{"formula": "InGaZnO4", "sg": "P2/m", "case": "interstitial F next to interstitial F, Ga and Zn ordered in rows, charge -1, spin 1/2, about Cs symmetry, nucleus: In with 6 O at 2.15 to 2.24 Å, 4.58 Å from the atom with the most spin, mean of 2 alike", "xc": "hybrid DFT (HSE06)", "remark": "this charge is never the stable one", "quadrupolar coupling constant CQ of ¹¹⁵In [MHz]": 167, "EFG asymmetry parameter η": 0.64, "local spin population from Voronoi analysis [electrons]": 0.001, "site-projected net spin of p character (PAW sphere) [electrons]": 0.001, "integrated d spin density inside the atomic PAW sphere [electrons]": 0.001}
{"formula": "bixbyite In₂O₃", "sg": "#206", "case": "In-site Sn adjacent to a vacancy on the In sublattice, charge -1, spin 1/2, on the In site with 6 O at a mean 2.18 Å and the In site with 6 O at a mean 2.19 Å, about C1 symmetry, nucleus: In with 6 O at 2.12 to 2.23 Å, 4.7 Å from the atom with the most spin", "xc": "hybrid DFT (HSE06)", "remark": "this charge is never the stable one; the sign means little, as η is near 1", "quadrupolar coupling constant CQ of ¹¹⁵In [MHz]": -112, "EFG asymmetry parameter η": 0.93}